Computed values

HSE06 predicts that Al$_2$SbAs [P-6m2] (1/1 superlattice) has a calculated E$_{gap}$ of 0.00 eV.
HSE06 predicts that CoRuCuAl$_2$ [P4mm] (1/1 superlattice) has a calculated E$_{gap}$ of 0.00 eV.
HSE06 gives YCo$_2$Si [Cmcm] a calculated E$_{gap}$ of 0.00 eV.
sX-LDA predicts that AgAuO2 [P2/m] (1 + 1 superlattice) has a calculated E$_{gap}$ of 0.51 eV.